TASK gives an O vacancy near the interface of orthorhombic Hf0.5Zr0.5O2(100) on amorphous SiO2 (in orthorhombic Hf0.5Zr0.5O2, 0.4 Å from interface 2, at a mixed 1Hf/1Zr coordinated site) (remark: one site in one model; shallow levels aren't counted) a stable charge with the Fermi level at the VBM of orthorhombic Hf0.5Zr0.5O2 of 2 e and a stable charge with the Fermi level at the CBM of orthorhombic Hf0.5Zr0.5O2 of 0.00 e.